DFT results

r2SCAN run on cubic BN (F-43m) with Mg on 1.56% of the B sites (1.3×10²¹ cm⁻³), periodic array of neutral dopants, at the undoped r2SCAN lattice, no spin-orbit coupling (remark: not checked against measurements; its carriers are neither clearly free nor bound; the valence band edge is ill-defined) finished: calculated mean energy of the minority-spin impurity band in the gap (above the valence band edge) = 0.17 eV, calculated bottom of the minority-spin impurity band in the gap (above the valence band edge) = 0.09 eV, calculated top of the minority-spin impurity band in the gap (above the valence band edge) = 0.28 eV, filling of the minority-spin impurity band in the gap = 51 %, share on Mg of the minority-spin impurity band in the gap = 4 %, share on Mg's neighbors of the minority-spin impurity band in the gap = 39 %
r2SCAN on r2SCAN+rVV10 geometries run on HfS2:Re (space group P-3m1) with Re substituting 2.08% of Hf, [Re_Hf] = 3.1×10²⁰ cm⁻³, bulk layered material, ordered neutral dopants, lattice constants fixed at pristine r2SCAN+rVV10 values, SOC neglected (remark: not checked against measurements) finished: calculated mean energy of the minority-spin impurity band in the gap (above the valence band edge) = 1.30 eV, calculated bottom of the minority-spin impurity band in the gap (above the valence band edge) = 1.23 eV, calculated top of the minority-spin impurity band in the gap (above the valence band edge) = 1.44 eV, filling of the minority-spin impurity band in the gap = 0.0 %, share on Re of the minority-spin impurity band in the gap = 43 %, share on Re's neighbors of the minority-spin impurity band in the gap = 11 %
TASK on r2SCAN geometries run on 4H-SiC (P63mc) doped with 7.6×10²⁰ cm⁻³ Be (1.56% of the Si sublattice), r2SCAN cell dimensions of the dopant-free crystal, periodic neutral dopants, h site 4-fold coordinated by C, local point group 3m, spin-orbit effects excluded (remark: not checked against measurements; another form is close in energy, and other methods may prefer it; its carriers are neither clearly free nor bound; the valence band edge is ill-defined) finished: calculated mean energy of the minority-spin impurity band in the gap (above the valence band edge) = 0.23 eV, calculated bottom of the minority-spin impurity band in the gap (above the valence band edge) = 0.14 eV, calculated top of the minority-spin impurity band in the gap (above the valence band edge) = 0.34 eV, filling of the minority-spin impurity band in the gap = 0.0 %, share on Be of the minority-spin impurity band in the gap = 6 %, share on Be's neighbors of the minority-spin impurity band in the gap = 34 %
r2SCAN run on 3C-SiC (F-43m) with Zn on 1.56% of the C sites (7.6×10²⁰ cm⁻³), periodic array of neutral dopants, at the undoped r2SCAN lattice, no spin-orbit coupling (remark: not checked against measurements) finished: calculated mean energy of the minority-spin impurity band in the gap (above the valence band edge) = 1.68 eV, calculated bottom of the minority-spin impurity band in the gap (above the valence band edge) = 1.55 eV, calculated top of the minority-spin impurity band in the gap (above the valence band edge) = 1.89 eV, filling of the minority-spin impurity band in the gap = 90 %, share on Zn of the minority-spin impurity band in the gap = 27 %, share on Zn's neighbors of the minority-spin impurity band in the gap = 29 %